PET-OMat-S (machine-learned potential) run on HfSnO4 (Cmmm), neutral Sn-on-Hf antisite, 24-atom cell, from the pure elements finished: defect formation energy = 5.80 eV
r2SCAN run on WPt2 (Immm), neutral Pt vacancy, 27-atom cell, Pt-rich finished: defect formation energy = 2.44 eV
revPBE+D3(BJ) run on rhombohedral GaAlO3 (R-3), neutral interstitial aluminum (Al_i), 40-atom cell, μi = μi(pure element) (remark: doubtful: it includes the strain energy of another functional's geometry) finished: defect formation energy = 5.19 eV
PBEsol run on rhombohedral CdBe3SSe3 (R3m), neutral cadmium-site vacancy (V_Cd), 32-atom cell, μi = μi(pure element) finished: defect formation energy = 2.71 eV
r2SCAN+D3(BJ) run on trigonal ZrTaSnSe6 (P3m1), neutral tin antisite on the zirconium site (Sn_Zr), 36-atom cell, μi = μi(pure element) finished: defect formation energy = 3.99 eV
MACE-MPA-0 (machine-learned potential) run on orthorhombic Ta2WMoS8 (Pmm2), neutral tantalum-site vacancy (V_Ta) (site 1 of 2), 24-atom cell, μi = μi(pure element) (remark: doubtful: it includes the strain energy of another functional's geometry) finished: defect formation energy = 5.24 eV
PBEsol run on trigonal Mo2STe3 (P3m1), neutral sulfur-site vacancy (V_S), 24-atom cell, μi = μi(pure element) (remark: doubtful: it includes the strain energy of another functional's geometry) finished: defect formation energy = 3.48 eV
revPBE run on TiCrC2 (R-3m), neutral Cr vacancy, 28-atom cell, from the pure elements (remark: doubtful: it includes the strain energy of another functional's geometry) finished: defect formation energy = 4.41 eV
PET-MAD-S 1.6 (machine-learned potential) run on tetragonal Ba2Mg (I4/mcm), neutral magnesium-site vacancy (V_Mg), 24-atom supercell, Ba-rich conditions finished: defect formation energy = 0.27 eV
MACE-MPA-0 (machine-learned potential) run on rock-salt ScN (Fm-3m), neutral scandium-site vacancy (V_Sc), 32-atom supercell, N-rich conditions finished: defect formation energy = 4.56 eV
r2SCAN run on orthorhombic Li2TaNbO6 (Amm2), neutral niobium antisite on the lithium site (Nb_Li), 30-atom cell, μi = μi(pure element) (remark: doubtful: it includes the strain energy of another functional's geometry) finished: defect formation energy = 3.31 eV
revPBE+D3 run on tetragonal AlGaP2 (P-4m2), neutral phosphorus antisite on the aluminum site (P_Al) (site 1 of 2), 24-atom cell, μi = μi(pure element) (remark: doubtful: it includes the strain energy of another functional's geometry) finished: defect formation energy = 2.74 eV